Compound & Method & Electric field gradient (EFG) V_zz at lanthanum nuclei [×10²¹ V/m²] & Asymmetry parameter η of the La EFG tensor & La NQCC (absolute value) [MHz] & La NQR frequency ν_NQR (highest line) [MHz] & Electric field gradient (EFG) V_zz at zinc nuclei [×10²¹ V/m²] & Asymmetry parameter η of the Zn EFG tensor \\
\hline
double perovskite PtZnLa2O6 & DFT (r2SCAN) & -11.4 & 0.33 & 56.8 & 12.0 & -0.61 & 0.35 \\